Simulation summary

Formula	Space group	System	experimental value	Theory	Remark	Result
AlGa2B2P5	Cm, #8	on the lattice of Ga2AlB2As5	-	r2SCAN	without LO-TO splitting	highest optical phonon frequency at Γ 606 1/cm
platinum diselenide (PtSe2)	Pnnm, #58	-	PtSe2 (1T, P-3m1): band gap 0.62 eV (film, bilayer, scanning tunneling spectroscopy)	r2SCAN	-	calculated bandgap energy 0.00 eV